Simulation summary

Compound & Space group & System & Functional & Remark & Result & measured \\
\hline
orthorhombic In2Al3PAs4 & Imm2 & (001) in-plane biaxial strain of +3%, no out-of-plane cell relaxation & DFT-PBEsol & doubtful & static dielectric constant 14.9 & - \\
triclinic BiTe2I4 & P-1 & - & PET-OMat-S+D3(BJ) (machine-learned potential) & without LO-TO splitting & highest-frequency Γ mode without LO–TO splitting 195 cm-1 & - \\
tetragonal ScCo2Ga2 & I4/mmm & - & DFT-r2SCAN & - & volume 14.8 Å³ per atom & - \\
tetragonal C3H9In & P42/n & at 4.5 GPa & r2SCAN+D3(BJ) & - & lowest optical-branch frequency at the BZ center (negative for an imaginary mode) -145.1 cm-1 & - \\
orthorhombic TaNbRu3 & Cmmm & - & PET-MAD-S 1.6 (machine-learned potential) & - & E_f -0.30 eV atom⁻¹ & - \\
CoIn & Pm-3m & - & r2SCAN+SOC & - & calculated VBM–CBM gap 0.00 eV & - \\
tetragonal Ta2Cr & I4/mmm & +1% [110] uniaxial strain & DFT-PBEsol & - & volume 15.5 Å³ per atom & - \\
tetragonal Ba5Sb2OTe & P4/mmm & - & DFT-HSE06 & - & calculated VBM–CBM gap 1.11 eV & - \\
trigonal Al2Ga2N3As & P3m1 & - & DFT-r2SCAN & - & volume 13.4 Å³ per atom & - \\
orthorhombic Ti5Co6Ni & Immm & - & DFT-r2SCAN & - & volume 12.3 Å³ per atom & - \\
tetragonal Nb3In & P4/mmm & - & DFT-PBEsol & - & density of electronic states g(E) within roughly 0.2 eV on either side of the Fermi level 0.631 states/eV per atom; shear modulus (VRH average) 61.56 GPa; Young's modulus (Voigt–Reuss–Hill average) 163.1 GPa; elastic tensor component C11 235.7 GPa; elastic tensor component C12 133.0 GPa; elastic tensor component C13 118.3 GPa & - \\
Tb2O3 & P-3m1 & -1% biaxial strain in the (0001) plane & DFT-PBEsol & doubtful: the cells may be in different spin or electronic states, so their differences needn't come from the stated change & length of lattice vector c 5.861 angstrom; D_calc 9.075 g cm⁻³; mean nearest-neighbour distance 2.263 angstrom; d_max from Tb to its first coordination shell 2.549 angstrom; strain component in the direction normal to (0001) 1.657 % & unstrained Tb2O3 (cubic, Ia-3): density 7.81 g/cm³ \\